Mg3VS4 in R-3m | r²SCAN+rVV10 | calculated band gap Eg 1.91 eV
ZnAlBiTe in #160 | evGW0 | calculated band gap Eg 1.31 eV
Ca2GeSi in Amm2 | DFT-r2SCAN | bandwidth of hyperbolic dispersion 0.03 eV | chroma C* 6 | lightness L* 70 | redness (a*) -5 | b* color value (+ yellow, − blue) -4 | lowest principal plasma energy 1.98 eV
NaBaBr3 in #63 | a fit to the RPA's screening (on r²SCAN's bands) | inverse range of the dielectric screening 1.20 Å⁻¹